Calculated properties

| Formula | Space group | Case | Method | Ionization energy [eV] | measured |
|---|---|---|---|---|---|
| InAl2AsBi2 | Cm | (010) surface, 8.9 Å film | r2SCAN meta-GGA | 4.68 | - |
| Mg5S4Te | I-4m2 | (100) surface, 6.2 Å film | HSE06 hybrid DFT | 5.53 | - |
| wurtzite InSb | P63mc | (11-20) surface, 7.0 Å film | PBE+D3 | 4.85 | InSb (F-43m): ionisation energy = 4.8 eV (sum of gap and electron affinity) |
| CsCl | - | (110) slab, ~14 Å thick, outermost Cl replaced by I | r2SCAN+D4 | 5.31 | - |
| GaAlAs<sub>2</sub> (11-20) | P3m1, no. 156 | 10.1 Å thick layer | DFT (PBE) | 5.27 | - |
| trigonal LiNbO<sub>3</sub> (11-20) | - | 10.3 Å thick layer | revTPSS | 6.93 | - |
| BiSb<sub>3</sub>Se<sub>2</sub>Te<sub>4</sub> | Cm, no. 8 | 2D sheet, 1 ML | HSE06 hybrid DFT | 5.26 | - |
| Pb2O3 | P21/c | (010) surface, 8.6 Å film | DFT-LDA | 5.54 | - |